Task: estimate the GGA-PBEsol result for Ga4AsP3 (P-43m).
Answer: shear modulus (Hill average) 50.56 GPa, Young's modulus (Hill average) 125.6 GPa, energy of mixing from GaP and GaAs in the F-43m structure 6.400 meV/atom, Poisson's ratio (Hill average) 0.242, Vickers hardness (empirical estimate) 7.635 GPa and longitudinal speed of sound in a polycrystal 5.755 km/s

Task: estimate the GGA-PBE result for the (100) facet of VReSi4 (C2/m) (slab thickness = 7.7 Å).
Answer: surface energy 2.28 J/m2